* Sr2RhCu3Sn4 (P-4m2): r2SCAN meta-GGA computed electronic band gap Eg with SOC included 0.00 eV
* Sc4Sn3 (I-43d): HSE06 hybrid DFT computed electronic band gap Eg with SOC included 0.00 eV
* Au2PdSn (F-43m): r2SCAN meta-GGA computed electronic band gap Eg with SOC included 0.00 eV
* Ta2Nb2Tc (I4/mmm): r2SCAN meta-GGA computed electronic band gap Eg with SOC included 0.00 eV
* Zr2RhPt (Amm2): r2SCAN meta-GGA computed electronic band gap Eg with SOC included 0.00 eV
* Hf3Zr2Bi2 (C2/m): r2SCAN meta-GGA computed electronic band gap Eg with SOC included 0.00 eV
* Sc2SnSe (Pmmn): r2SCAN meta-GGA computed electronic band gap Eg with SOC included 0.00 eV
* TiTeSe (C2/m): r2SCAN+rVV10 computed electronic band gap Eg with SOC included 0.00 eV